First-principles data

We ran rev-vdW-DF2 on a SiI2CH2CHCH2 surface species on NiSi(010) with Ni and Si in the outermost layer (axis lengths b < a < c) and found that its shortest interfacial C–Si bond, adsorbate C to surface Si is 1.94 angstrom, its nearest-neighbor distance from adsorbate Si to surface Si is 2.32 angstrom, its shortest interfacial I–Ni bond, adsorbate I to surface Ni is 2.67 angstrom, its r_max(C–C), adsorbate-internal bonds is 1.54 angstrom, its adsorbate C–Si bond length is 1.89 angstrom and its longest intra-adsorbate Si-I bond length is 2.56 angstrom.
We ran rev-vdW-DF2 on CH3 adsorbed on Si-terminated IrSi(011) (axes b < a < c) and found that its shortest interfacial C–Si bond, adsorbate C to surface Si is 1.89 angstrom and its adsorbate C–H bond length is 1.10 angstrom.
When C2H4 bound to the Si-terminated (210) face of TiSi (unit cell with b < c < a) is calculated with rev-vdW-DF2, the shortest interfacial C–Si bond, adsorbate C to surface Si is 2.15 angstrom, the shortest interfacial C–Ti bond, adsorbate C to surface Ti is 2.14 angstrom, the shortest interfacial H–Ti bond, adsorbate H to surface Ti is 2.14 angstrom, the longest intra-adsorbate C-H bond length is 1.13 angstrom and the d_C–C of the adsorbed species is 1.48 angstrom.
When CH2CCH/TaSi2(10-12) (Si-terminated) is calculated with rev-vdW-DF2 (remark: the surface itself rearranges), the shortest interfacial C–Si bond, adsorbate C to surface Si is 1.91 angstrom, the shortest interfacial C–Ta bond, adsorbate C to surface Ta is 2.22 angstrom, the longest intra-adsorbate C-H bond length is 1.11 angstrom and the r_max(C–C), adsorbate-internal bonds is 1.52 angstrom.
When CH2CHCHCH2 on Si-terminated tetragonal MoSi2(112) is calculated with rev-vdW-DF2, the shortest interfacial C–Si bond, adsorbate C to surface Si is 1.96 angstrom and the r_max(C–C), adsorbate-internal bonds is 1.48 angstrom.
When CH3CCH2 adsorbed on Si-terminated C54-TiSi2(111) is calculated with rev-vdW-DF2, the shortest interfacial C–Si bond, adsorbate C to surface Si is 1.83 angstrom, the shortest interfacial C–Ti bond, adsorbate C to surface Ti is 2.26 angstrom, the longest intra-adsorbate C-H bond length is 1.11 angstrom and the r_max(C–C), adsorbate-internal bonds is 1.51 angstrom.
We ran rev-vdW-DF2 on CHCHCCCH on Co/Si-terminated CoSi(100) and found that its shortest interfacial C–Si bond, adsorbate C to surface Si is 1.87 angstrom, its shortest interfacial C–Co bond, adsorbate C to surface Co is 1.88 angstrom, its longest intra-adsorbate C-H bond length is 1.10 angstrom and its r_max(C–C), adsorbate-internal bonds is 1.45 angstrom.
We ran rev-vdW-DF2 on CH2NH adsorbed on Si/Ti-terminated Ti5Si3(0001) (remark: the program warned about an electronic state) and found that its shortest interfacial C–Si bond, adsorbate C to surface Si is 2.08 angstrom, its shortest interfacial C–Ti bond, adsorbate C to surface Ti is 2.18 angstrom, its shortest interfacial H–Ti bond, adsorbate H to surface Ti is 2.05 angstrom, its shortest interfacial N–Ti bond, adsorbate N to surface Ti is 2.09 angstrom, its longest intra-adsorbate C-H bond length is 1.16 angstrom and its adsorbate C–N bond length is 1.46 angstrom.
When c-[C(CCH3)CHCHCHCH] adsorbed on CoSi2(111) with Si termination is calculated with rev-vdW-DF2, the shortest interfacial C–Si bond, adsorbate C to surface Si is 1.85 angstrom, the shortest interfacial C–Co bond, adsorbate C to surface Co is 2.19 angstrom and the r_max(C–C), adsorbate-internal bonds is 1.51 angstrom.
We ran rev-vdW-DF2 on c-[CCHCHCHCH] adsorbed on Mo3Si(110) with Si termination and found that its shortest interfacial C–Si bond, adsorbate C to surface Si is 1.86 angstrom, its shortest interfacial C–Mo bond, adsorbate C to surface Mo is 2.34 angstrom, its r_max(C–C), adsorbate-internal bonds is 1.47 angstrom and its adsorbate C–H bond length is 1.09 angstrom.
When CH3C(C)CH/Mo5Si3(110) (Si-terminated) is calculated with rev-vdW-DF2, the shortest interfacial C–Si bond, adsorbate C to surface Si is 1.87 angstrom, the shortest interfacial C–Mo bond, adsorbate C to surface Mo is 2.11 angstrom, the r_max(C–C), adsorbate-internal bonds is 1.51 angstrom and the adsorbate C–H bond length is 1.10 angstrom.
We ran rev-vdW-DF2 on HCHO/NiSi2(111) (Si-terminated) and found that its shortest interfacial C–Si bond, adsorbate C to surface Si is 1.99 angstrom, its shortest interfacial O–Si bond, adsorbate O to surface Si is 1.69 angstrom, its adsorbate C–H bond length is 1.10 angstrom and its adsorbate C–O bond length is 1.45 angstrom.
We ran rev-vdW-DF2 on CH3NHCH adsorbed on δ-Ni2Si(100) (b < a < c setting) with Ni termination and found that its shortest interfacial C–Si bond, adsorbate C to surface Si is 1.88 angstrom, its shortest interfacial C–Ni bond, adsorbate C to surface Ni is 1.99 angstrom, its shortest interfacial N–Ni bond, adsorbate N to surface Ni is 2.03 angstrom, its adsorbate C–H bond length is 1.10 angstrom, its longest intra-adsorbate C-N bond length is 1.47 angstrom and its adsorbate N–H bond length is 1.03 angstrom.
When CH3CH2CH2CH2 on Si-terminated tetragonal WSi2(112) is calculated with rev-vdW-DF2, the shortest interfacial C–Si bond, adsorbate C to surface Si is 1.92 angstrom and the d_C–C of the adsorbed species is 1.53 angstrom.
When CH2CC adsorbed on Si-terminated MnP-type RhSi(011) (axes b < a < c) is calculated with rev-vdW-DF2, the shortest interfacial C–Si bond, adsorbate C to surface Si is 1.80 angstrom, the shortest interfacial C–Rh bond, adsorbate C to surface Rh is 2.08 angstrom, the r_max(C–C), adsorbate-internal bonds is 1.45 angstrom and the adsorbate C–H bond length is 1.09 angstrom.
When SiCl2CH2CHCH2(ads) on PtSi(011) (b < a < c setting) with outermost Si layer is calculated with rev-vdW-DF2, the shortest interfacial C–Si bond, adsorbate C to surface Si is 1.94 angstrom, the shortest interfacial Si–Pt bond, adsorbate Si to surface Pt is 2.36 angstrom, the shortest interfacial Cl–Si bond, adsorbate Cl to surface Si is 2.40 angstrom, the r_max(C–C), adsorbate-internal bonds is 1.57 angstrom, the adsorbate C–Si bond length is 1.91 angstrom and the longest intra-adsorbate Si-Cl bond length is 2.29 angstrom.